First-principles data

Au₇Zn in P2/m, monoclinic, uniaxial [010] strain of -0.75% / DFT (LDA) / theoretical band gap: 0.0 eV
ScInGa2O6 in P-3m1 / PBE0 / theoretical lowest direct bandgap: 4.701 eV